Simulation summary

rev-vdW-DF2 predicts that the reaction Hf(NH2)Cp2Cl2* → HfCp2Cl2* + NH2* on Hf/N-terminated HfN(100) (remark: this method puts whole depositions too far uphill; an adsorbate's ring lies on the surface, and has nearly left its metal) has a ΔrE for separately adsorbed species of 0.77 eV.
HSE06 ΔSCF predicts that an O atom (bonded to 1 H at 0.96 Å, 1 Zn at 1.92 Å and 1 In at 2.19 Å; bonded to the added H; 5.9 Å into the amorphous InGaZn4O7 from the interface) at Sn on Zn's site with added H (charge +1; 6.2 Å into the amorphous InGaZn4O7 from the interface) in a stack of a-Al2O3-coated a-InGaZn4O7 (remark: atoms' shifts narrowly missed their lab check; one small model of the interface; includes a wider rearrangement of the stack) has a XPS binding-energy shift of O 1s from the same atom's defect-free value of 2.16 eV.
DD-PBE0 on r²SCAN geometries gives Ti interstitial in carbon-doped oxide (SiCOH) with CH3:Si = 2:3 (total charge +1, EF halfway between the band edges, sample mean over cells with the metal at each cell's lowest-energy site) (remark: not checked against measurements; the glass is a bond-switching model) a solution energy referenced to the isolated Ti atom of -3.15 eV.
r²SCAN gives an O atom (neighbours Ga at 1.83 Å (which has 4 O), In at 2.09 Å (5 O), In at 2.18 Å (6 O); 2.47 Å from the defect) at an O vacancy with one H 2.6 Å away (charge -1; as H on metal; the missing O was bonded to 3 In; the metals nearest to the vacant site are In at 1.7 Å, In at 1.8 Å, In at 2.3 Å, In at 3.1 Å and Ga at 3.4 Å) in amorphous mixed oxide of indium, gallium and zinc in the atomic proportions 2:1:1 (remark: such values missed their lab check; a learned potential made the glass; it may ionize in a larger cell; metals trap two of the electrons, and in HSE06 such forms are almost never as stable as charge +1) a ¹⁷O C_Q of 4.85 MHz and an asymmetry ηQ of the quadrupole coupling tensor of 0.33.
LAK on r²SCAN geometries gives an O atom (bonded to 2 In and 2 Zn; 2.96 Å from the defect) at an O vacancy holding one H (charge +1; as H on metal; the missing O was bonded to 1 In and 3 Zn; nearest metals Zn at 1.7 Å, Zn at 2.0 Å, Zn at 2.3 Å, In at 2.8 Å and In at 3.1 Å) in amorphous In-Zn oxide (In:Zn = 1:2) (remark: such values missed their lab check; a learned potential made the glass; includes a lasting rearrangement of the glass) a ¹⁷O C_Q of -3.20 MHz.
r²SCAN on HSE06 geometries predicts that Ge_Ga–Fe_Ga in monoclinic gallium oxide (charge +1, spin 5/2, on the Ga site with 4 O at a mean 1.84 Å and the Ga site with 6 O at a mean 2.00 Å, about C1 symmetry, nucleus: O with 2 Ga at 1.84 to 1.95 Å and 1 Fe at 1.93 Å, 1.93 Å from the atom with the most spin) (remark: in a test radical the isotropic part was over 25% off the all-electron value) has a ¹⁷O isotropic hyperfine coupling constant of -16.4 MHz and an axial component of the ¹⁷O hyperfine tensor, (A∥ − A_iso)/2 of -2.71 MHz.
optB88-vdW//rev-vdW-DF2 predicts that the reaction Al(N(CH3)2)3I* → Al(N(CH3)2)2I* + N(CH3)2* on Al/Cu-terminated η2-CuAl(001) (axes b < c < a) (remark: this method puts whole depositions too far uphill) has a ΔrE for separately adsorbed species of -0.38 eV.
r²SCAN+rVV10 predicts that polar orthorhombic (Pca21) HfO2 with La on 3.12% of the cation sites and V on 3.12% of the cation sites (fully relaxed, one Hf30LaVO64 SQS, uniform shift-across (SA) switching path through Pbcm, O passing through the cation planes) has a transition-state cell volume normalised by the number of cation sites of 32.58 Å^3 and a calculated band gap (at the transition state) of 2.0 eV.
GGA-PBEsol predicts that vacancy-mediated diffusion of substitutional Co paired with a vacancy on the Al sublattice along the Σ3 (111)[1-10] symmetric tilt boundary of CsCl-type IrAl (remark: not checked against measurements; the defect probably lies lower away from the boundary; its electronic state is unsure) has a defect segregation energy with respect to bulk IrAl (negative = bound) of 2.11 eV.
r²SCAN+rVV10 gives the band of the C-H stretch of CH3 bonded to Mo and Si (the 2nd highest in wavenumber of 3 such; one mode per cell) at the reacting site after the step SiHMe3 → SiMe3* + H* on bare Mo(110) (1.1 nm² cell) (remark: the product may have lower forms) an average length of the stretching bonds of 1.125 Å and a Cartesian interatomic force constant along the bond of 21.5 eV/Å².
r²SCAN with a full core hole predicts that an O atom (neighbours Ga at 1.82 Å (which has 4 O), In at 2.13 Å (5 O), In at 2.15 Å (6 O)) in amorphous In-Ga mixed oxide with a molar In-to-Ga ratio of 1:2 (quenched sample no. 2, free of defects, convolved with a 1 eV broadening function, energies calibrated on the observed peak of ZnO) (remark: not checked against measurements; a learned potential made the glass) has a maximum cross-section σ_max of the 1st of 3 O K-edge absorption peaks of 1.31 Mb, an O K-edge XANES peak height (absolute cross section, 2nd of 3 peaks) of 0.85 Mb and a peak absorption cross section σ_peak at the oxygen K edge (3rd peak out of 3) of 0.43 Mb.
DD-r²SCAN predicts that V_B–Si_As in cubic boron arsenide (F-43m) (most favourable atomic arrangement for each defect charge) (remark: not checked against measurements) has a trace of the relaxation volume tensor for q = -1, EF at the VBM of -3.2 Å^3, a trace of the relaxation volume tensor for q = -1, EF at the CBM of -2.2 Å^3, a lowest (most negative or least positive) strain derivative of the formation energy among defect orientations, (001) biaxial tension, charge state -1, Fermi level at the valence band maximum of 7 meV/%, a (dE_f/dε_∥)_max over orientations, (001) biaxial strain, tension positive, q = -1, EF = E_VBM of 121 meV/%, a lowest slope of formation energy vs. tensile strain among defect orientations, uniaxial stress along [110], charge -1, Fermi level at the valence band maximum of -42 meV/% and a maximum strain derivative of the defect formation energy over orientations, uniaxial tension along [110], charge state -1, Fermi level at the VBM of 81 meV/%.
a mean-field microkinetic model on optB88-vdW//rev-vdW-DF2 (worse than guessing on published processes) gives thermal ALD of Ni2Al3 on Al-terminated Ni2Al3(10-11) from Ni(dmap)2, then Al(N(CH3)2)3, then H2 (doses: 10 Pa for 2 s then 100 Pa for 10 s then 100 Pa for 10 s, with 5 s purges, dmap: 1-dimethylamino-2-propoxide) (remark: this model missed its lab check; growth from the precursor alone may be false; the precursor already loosens a ligand as it lands; the model has no sink for the precursor's carbon, so any that stays limits growth; saturation is unsure, as dense layers rebuild the surface; no growth of Ni2Al3, with solid Al2O3 favoured; that may be false, as this functional puts deposition too far uphill; not yet steady) a net growth per cycle (GPC) of Al at 100 °C of -0.022 atoms/nm² and a net growth per cycle (GPC) of Ni at 100 °C of 0.00 atoms/nm².
ωB97M-V/C-PCM//B3LYP-D4 predicts that In–O bond cleavage in the In silicate cluster model [In(OH)3-OSi(OH)3]⁻ by HF2⁻ in aqueous solution (3 added explicit waters, c(etchant) = 1 mol/L, via initial addition of the new group to the metal) (remark: this method missed its lab check; continuum solvation is poor at so high a charge; includes the metal's uptake of water; the metal may hold too few waters; forms with a further bridge, which can be much lower, were left out) has a complexation free energy at 25 °C (reactant complex minus separated reactants) of -20.4 kJ mol⁻¹, a relative Gibbs energy of TS1 (In-F formation, 25 °C, separated reactants taken as zero) of 3.6 kJ mol⁻¹, a Gibbs free energy of the first intermediate (bond intact, new non-water ligand on the metal) relative to the separated reactants at 25 °C of -33.7 kJ mol⁻¹ and a free-energy change from the separated reactants to the third transition state at 25 °C (breaking of the In-O bond and transfer of 2 H) of -12.9 kJ mol⁻¹.
HSE predicts that V_O–Ag_Zn in zinc oxide (charge +2, spin 1/2, about Cs symmetry, nucleus: Ag with 3 O at 2.04 to 2.13 Å, part of the defect and with the most spin) (remark: transition-metal guests' couplings missed their lab check; the orbital term is left out, and may be large) has a principal value of A(¹⁰⁷Ag) closest to zero of 64.8 MHz, a principal ¹⁰⁷Ag hyperfine coupling constant of intermediate magnitude of 65.7 MHz, a largest-magnitude principal value of the ¹⁰⁷Ag hyperfine tensor of 147 MHz and an A_iso core-polarization term for ¹⁰⁷Ag of 15.7 MHz.
HSE06-D3(BJ)//r²SCAN+rVV10 predicts that a neutral O atom on P's site in H-passivated GaP(001) with a 2×2 reconstruction (every dimer bearing a single H, lateral cell area of 1.18 nm²) (remark: r2SCAN+rVV10 missed its lab check; includes a rearrangement of the surface) has an E_seg from atomic layer 9 to atomic layer 3 (negative if favourable) of -0.59 eV and a segregation energy from the ninth to the seventh atomic layer (negative if favorable) of -0.03 eV.